First-principles data

| Crystal | Symmetry | Functional | Result |
|---|---|---|---|
| Cs2LiEuBr6 | Fm-3m, No. 225 | r²SCAN+rVV10 | Cs 5p orbital occupancy per atom 6.0; mean energy of the filled cesium 5p states measured from the valence band edge -6.55 eV; Eu 5d orbital occupancy per atom 1.8; Eu 4f orbital occupancy per atom 6.3; mean energy of the filled europium 4f states measured from the valence band edge -1.07 eV; Br 4p orbital occupancy per atom 5.5 |
| Mg3Cu2AgIn3 | P-62m | r²SCAN | Cu 3d orbital occupancy per atom 9.8; occupied Cu 3d band center relative to the Fermi level -3.17 eV; Ag 4d orbital occupancy per atom 9.8; occupied Ag 4d band center relative to the Fermi level -5.82 eV; In 5s orbital occupancy per atom 1.5; occupied In 5s band center relative to the Fermi level -5.61 eV |
| Sm2EuBeO5 | P2_1/c, No. 14 | r²SCAN | Sm 5d orbital occupancy per atom 1.3; mean energy of the filled samarium 5d states measured from the valence band edge -6.00 eV; Eu 5d orbital occupancy per atom 0.9; mean energy of the filled europium 5d states measured from the valence band edge -5.66 eV; Eu 4f orbital occupancy per atom 6.9; mean energy of the filled europium 4f states measured from the valence band edge -0.17 eV |
| Ti3RhAl2N | Fd-3m, No. 227 | r²SCAN | N 2p orbital occupancy per atom 4.1; occupied N 2p band center relative to the Fermi level -4.94 eV |
| BiGaAl2S6 | C2/c, No. 15 | r²SCAN+rVV10 | Al 3p orbital occupancy per atom 1.6; S 3p orbital occupancy per atom 4.7; mean energy of the filled sulfur 3p states measured from the valence band edge -2.48 eV |
| CoAl6Ge2 | P-62m | r²SCAN | Ge 4p orbital occupancy per atom 3.1; occupied Ge 4p band center relative to the Fermi level -3.80 eV |
| Y6Ge2Te3S | C2/m | r²SCAN+rVV10 | Te 5s orbital occupancy per atom 1.6; occupied Te 5s band center relative to the Fermi level -12.38 eV; Te 5p orbital occupancy per atom 4.6; occupied Te 5p band center relative to the Fermi level -4.01 eV; S 3p orbital occupancy per atom 4.7; occupied S 3p band center relative to the Fermi level -5.25 eV |
| Rb3TlBe2F8 | P-3m1, No. 164 | r²SCAN | F 2p orbital occupancy per atom 5.7; mean energy of the filled fluorine 2p states measured from the valence band edge -2.24 eV |
| La2NiSn6 | Amm2, No. 38 | r²SCAN | Sn 5s orbital occupancy per atom 1.4; occupied Sn 5s band center relative to the Fermi level -7.30 eV; Sn 5p orbital occupancy per atom 2.6; occupied Sn 5p band center relative to the Fermi level -2.60 eV |
| Sc4Zr2Ge3C3 | C2/c, No. 15 | r²SCAN | Sc 3d orbital occupancy per atom 1.7; Zr 4d orbital occupancy per atom 2.8; Ge 4s orbital occupancy per atom 1.5; occupied Ge 4s band center relative to the Fermi level -8.17 eV; Ge 4p orbital occupancy per atom 3.0; occupied Ge 4p band center relative to the Fermi level -2.26 eV |
| C15H21NO3 | P2_1, No. 4 | r²SCAN+rVV10 | C 2p orbital occupancy per atom 2.8; mean energy of the filled carbon 2p states measured from the valence band edge -5.42 eV; H 1s orbital occupancy per atom 0.7; mean energy of the filled hydrogen 1s states measured from the valence band edge -5.54 eV; O 2p orbital occupancy per atom 4.3; mean energy of the filled oxygen 2p states measured from the valence band edge -4.60 eV |
| RbUS3 | Pm-3m, No. 221 | r²SCAN+rVV10 | Rb 4p orbital occupancy per atom 6.0; mean energy of the filled rubidium 4p states measured from the valence band edge -10.11 eV; U 6d orbital occupancy per atom 2.7; U 5f orbital occupancy per atom 2.9; mean energy of the filled uranium 5f states measured from the valence band edge -1.09 eV; S 3p orbital occupancy per atom 4.5 |
| NiSbAs | Pmn2_1, No. 31 | r²SCAN | Ni 3d orbital occupancy per atom 8.8; occupied Ni 3d band center relative to the Fermi level -2.67 eV; Sb 5s orbital occupancy per atom 1.7; occupied Sb 5s band center relative to the Fermi level -9.55 eV; Sb 5p orbital occupancy per atom 3.2; occupied Sb 5p band center relative to the Fermi level -3.65 eV |
| BaCo3V2O8(OH)2 | R-3m, No. 166 | r²SCAN+U | Ba 5p orbital occupancy per atom 5.9; mean energy of the filled barium 5p states measured from the valence band edge -11.47 eV; Co 3d orbital occupancy per atom 7.2; mean energy of the filled cobalt 3d states measured from the valence band edge -2.47 eV; V 3d orbital occupancy per atom 2.9; mean energy of the filled vanadium 3d states measured from the valence band edge -3.91 eV |
| Cs2Zn3NpF12 | R-3m, No. 166 | r²SCAN+U | Cs 5p orbital occupancy per atom 6.0; mean energy of the filled cesium 5p states measured from the valence band edge -6.84 eV; Zn 3d orbital occupancy per atom 9.9; mean energy of the filled zinc 3d states measured from the valence band edge -3.66 eV; Np 6d orbital occupancy per atom 1.2; mean energy of the filled neptunium 6d states measured from the valence band edge -4.99 eV |
| tetragonal yttrium digermanate | - | r²SCAN | O 2p orbital occupancy per atom 5.0; mean energy of the filled oxygen 2p states measured from the valence band edge -1.75 eV |
| Ca2MgPN | P4/mmm | r²SCAN | P 3p orbital occupancy per atom 4.9; mean energy of the filled phosphorus 3p states measured from the valence band edge -1.85 eV; N 2p orbital occupancy per atom 5.0; mean energy of the filled nitrogen 2p states measured from the valence band edge -2.41 eV |
| Ba4Sr2Pd | C2/m, No. 12 | r²SCAN | Ba 5p orbital occupancy per atom 6.0; occupied Ba 5p band center relative to the Fermi level -14.57 eV; Pd 4d orbital occupancy per atom 9.7; occupied Pd 4d band center relative to the Fermi level -3.01 eV |
| Cs7TaP4 | Pmn2_1, No. 31 | r²SCAN+rVV10 | Cs 5p orbital occupancy per atom 5.9; mean energy of the filled cesium 5p states measured from the valence band edge -9.88 eV; Ta 5d orbital occupancy per atom 3.8; P 3p orbital occupancy per atom 4.5; mean energy of the filled phosphorus 3p states measured from the valence band edge -1.20 eV |
| Sr3V(BO3)3 | R-3 | r²SCAN+U | V 3d orbital occupancy per atom 3.1; mean energy of the filled vanadium 3d states measured from the valence band edge -2.19 eV; B 2p orbital occupancy per atom 1.0; mean energy of the filled boron 2p states measured from the valence band edge -5.71 eV; O 2p orbital occupancy per atom 5.1; mean energy of the filled oxygen 2p states measured from the valence band edge -3.97 eV |
| NaInSnCl4 | P2_1/m, No. 11 | r²SCAN+rVV10 | Cl 3p orbital occupancy per atom 5.5; mean energy of the filled chlorine 3p states measured from the valence band edge -2.75 eV |
| ferberite (FeWO4) | P2/c | r²SCAN+U | Fe 3d orbital occupancy per atom 6.1; mean energy of the filled iron 3d states measured from the valence band edge -3.48 eV; W 5d orbital occupancy per atom 3.0; mean energy of the filled tungsten 5d states measured from the valence band edge -6.00 eV; O 2p orbital occupancy per atom 4.9; mean energy of the filled oxygen 2p states measured from the valence band edge -4.52 eV |
| YCoNi2 | R-3m, No. 166 | r²SCAN | Y 4d orbital occupancy per atom 2.3; occupied Y 4d band center relative to the Fermi level -2.68 eV; Co 3d orbital occupancy per atom 7.8; occupied Co 3d band center relative to the Fermi level -2.46 eV; Ni 3d orbital occupancy per atom 8.8; occupied Ni 3d band center relative to the Fermi level -2.21 eV |
| LaMo3(BO3)4 | R32, No. 155 | r²SCAN+U | B 2p orbital occupancy per atom 1.0; mean energy of the filled boron 2p states measured from the valence band edge -5.78 eV; O 2p orbital occupancy per atom 4.9; mean energy of the filled oxygen 2p states measured from the valence band edge -4.15 eV |
| C8H10KNO6S | P-1, No. 2 | r²SCAN+rVV10 | K 3p orbital occupancy per atom 6.0; mean energy of the filled potassium 3p states measured from the valence band edge -11.72 eV; C 2p orbital occupancy per atom 2.7; mean energy of the filled carbon 2p states measured from the valence band edge -4.90 eV; O 2p orbital occupancy per atom 4.8; mean energy of the filled oxygen 2p states measured from the valence band edge -3.86 eV |
| MgZr3 | P4/mmm, No. 123 | r²SCAN | Zr 4d orbital occupancy per atom 3.2; occupied Zr 4d band center relative to the Fermi level -1.40 eV |
| Ta5Mo4Fe | P4/mmm | r²SCAN | Ta 5d orbital occupancy per atom 3.9; occupied Ta 5d band center relative to the Fermi level -2.24 eV; Mo 4d orbital occupancy per atom 5.3; occupied Mo 4d band center relative to the Fermi level -2.09 eV; Fe 3d orbital occupancy per atom 6.8; occupied Fe 3d band center relative to the Fermi level -2.14 eV |
| BaAu | Pm-3m, No. 221 | r²SCAN | Ba 5p orbital occupancy per atom 6.0; occupied Ba 5p band center relative to the Fermi level -14.36 eV; Au 5d orbital occupancy per atom 9.9; occupied Au 5d band center relative to the Fermi level -4.58 eV |
| Ba2Pd6InSi | R-3m, No. 166 | r²SCAN | Ba 5p orbital occupancy per atom 6.0; occupied Ba 5p band center relative to the Fermi level -13.81 eV; Pd 4d orbital occupancy per atom 9.5; occupied Pd 4d band center relative to the Fermi level -2.81 eV; In 5s orbital occupancy per atom 1.3; occupied In 5s band center relative to the Fermi level -6.08 eV |
| CrVTe4 | C2/m, No. 12 | r²SCAN+rVV10 | Cr 3d orbital occupancy per atom 5.0; occupied Cr 3d band center relative to the Fermi level -1.85 eV; V 3d orbital occupancy per atom 3.8; occupied V 3d band center relative to the Fermi level -1.56 eV; Te 5s orbital occupancy per atom 1.8; occupied Te 5s band center relative to the Fermi level -10.95 eV |
| BaAgAuSn2 | I-4m2, No. 119 | r²SCAN | Sn 5s orbital occupancy per atom 1.6; occupied Sn 5s band center relative to the Fermi level -7.35 eV; Sn 5p orbital occupancy per atom 3.3; occupied Sn 5p band center relative to the Fermi level -2.55 eV |
| InGaF4 | C2/c, No. 15 | r²SCAN | Ga 4p orbital occupancy per atom 0.6; mean energy of the filled gallium 4p states measured from the valence band edge -6.36 eV; F 2p orbital occupancy per atom 5.5; mean energy of the filled fluorine 2p states measured from the valence band edge -5.05 eV |